## MnSn3S4 in Pmn21
r²SCAN results
magnetic moment: 0.00 μB per atom

## HgSnBr2F4 in I-4m2
r2SCAN+rVV10 results
magnetic moment: 0.00 μB per atom

## PbMgBr4 in I41/a
r2SCAN+rVV10 results
magnetic moment: 0.00 μB per atom

## Cd2Mn3Fe2S8 in Cm
r2SCAN+rVV10 results
magnetic moment: 0.33 μB per atom

## Cr4O11 in C2/m
r2SCAN+U results
magnetic moment: 0.00 μB per atom

## TlTaCl6 in C2/c
rev-vdW-DF2 results
magnetic moment: 0.00 μB per atom

## KTaO3 in C2/m
r²SCAN results
magnetic moment: 0.00 μB per atom

## ZrWN3 in Cmcm
r²SCAN results
magnetic moment: 0.00 μB per atom

## Li2MoO4 in I-4
HSE06 results
magnetic moment: 0.00 μB per atom

## Tl8TeSe3 in R-3m
PBE results
magnetic moment: 0.00 μB per atom

## TlOF in Pnma
r²SCAN results
magnetic moment: 0.00 μB per atom

## Cs2TlYI6 in Fm-3m
HSEsol results
magnetic moment: 0.00 μB per atom

## Sr4Bi2O in I4/mmm
r2SCAN+rVV10 results
magnetic moment: 0.00 μB per atom

## Fe2As in Pnma
r²SCAN results
magnetic moment: 0.00 μB per atom

## Rb3LiSb4O12 in P3
r²SCAN results
magnetic moment: 0.00 μB per atom

## GaPO4 in Cmcm
PBE results
magnetic moment: 0.00 μB per atom